crystal & system & functional & remark & result \\
\hline
initially bare anatase TiO2(001), after adsorbing 0.8 HCl per nm² & 1.28 nm² cell & r2SCAN+rVV10 & a rebuilt layer, which a real surface needn't reach; from a provisional projection; the starting surface has a lower form & mean ICOHP of the intact back bonds to O before the modification (surface Ti bonded to 1 Cl of the added atoms) -5.12 eV; mean ICOHP of the intact back bonds to O after the modification (surface Ti bonded to 1 Cl of the added atoms) -4.88 eV \\
4H-SiC & interstitial chromium (Cr_i), 4H structure, +1 charge state, spin moment 1 μB & GGA-PBEsol & - & distance from Cr to C (the 3 nearest C) 2.12 Å; stretching force constant between Cr and C (the 3 nearest C) 8.5 eV/Å²; distance from Cr to Si (the 3 nearest Si) 2.13 Å; stretching force constant between Cr and Si (the 3 nearest Si) 13.9 eV/Å²; distance from Cr to C (the 4th to 6th nearest C) 2.26 Å; stretching force constant between Cr and C (the 4th to 6th nearest C) 3.7 eV/Å² \\
yttrium and vanadium co-doped tetragonal-phase HfO2 (P42/nmc), at 6.25% and 6.25% of cation sites, respectively & σ = 0, single SQS configuration, Hf28Y2V2O64 & r2SCAN+rVV10 & not checked against measurements; the tetragonal cell is distorted, and is tetragonal only on average & mean optical permittivity 4.83 \\
amorphous InGaZnO4 surface carrying 6.9 × 10¹⁴ OH/cm² & band of the O-H stretch of OH bonded to Ga (one mode per cell) at the reacting site after the step O-MoO2Cl* + H2O → O-MoO2(OH)* + HCl (earlier: MoO2Cl2 binds at O-H and loses Cl as HCl), supercell cross-section 1.2 nm² & rev-vdW-DF2 & one small patch, and a learned potential made the glass; the product may have lower forms & mean length of the stretching bonds 0.973 Å \\